Ta₂C (0001) with an In (101) overlayer, lattice match 4 by r2SCAN+rVV10 -> work of separation 3.31 J/m², shortest distance across 2.93 Å, contact potential -1.07 eV
hexagonal MoTe₂ (0001) with a LaOS (201) overlayer, lattice match 2 by r2SCAN+rVV10 -> work of separation 0.331 J/m², shortest distance across 3.29 Å, interface dipole -0.147 eV
Pm-3n V3Sb(100) on Fm-3m Al(111), fit 3 by r2SCAN+rVV10 -> work of separation 3.11 J/m², shortest distance across 2.42 Å, contact potential -0.625 eV
InN (11-20) with a rhombohedral CuAlO₂ (01-12) overlayer by r2SCAN+rVV10 -> work of separation 1.31 J/m², shortest distance across 2.01 Å, interface dipole 0.00398 eV
BaO (100) with an As₂Te₃ (100) overlayer by r2SCAN+rVV10 -> work of separation 0.290 J/m², shortest distance across 2.34 Å, interface dipole 1.46 eV
Rb₂S (111) with a Nb₂O₅ (100) overlayer by r2SCAN+rVV10 -> work of separation 0.356 J/m², shortest distance across 2.96 Å, interface dipole 2.05 eV
Fd-3m ScNi2(100) on I4/mcm V5Si3(100) by r2SCAN+rVV10 -> work of separation 4.59 J/m², shortest distance across 2.25 Å, contact potential -1.07 eV
hexagonal CdSe (0001)A with a Sc₂C (0001) overlayer by r2SCAN+rVV10 (remark: this method failed a lab check: work of separation) -> work of separation 2.40 J/m²
TiCoSb (110) with a CrSBr (001) overlayer by r2SCAN+rVV10 -> work of separation 0.441 J/m², shortest distance across 2.77 Å, interface dipole 1.05 eV
Ba₂PbO₄ (001) with a MgO (100) overlayer by r2SCAN+rVV10 -> work of separation 0.708 J/m², shortest distance across 2.17 Å, interface dipole 1.51 eV
Ba₃As₂O₈ (01-12) with a LaAsTe (001) overlayer by r2SCAN+rVV10 -> work of separation 1.05 J/m², shortest distance across 2.52 Å, interface dipole 1.42 eV
P21/c LaVO4(001) on Pnnm RuSb2(010) by r2SCAN+rVV10 -> work of separation 0.399 J/m², shortest distance across 2.09 Å, interface dipole -0.301 eV